compound & space group & system & method & lattice thermal conductivity along c at 300 K by the Boltzmann equation in r2SCAN [W/(m K)] \\
\hline
CuBe$_2$GaSe$_4$ & No. 82 & temperature: 300 & DFT-r2SCAN & 14.28 \\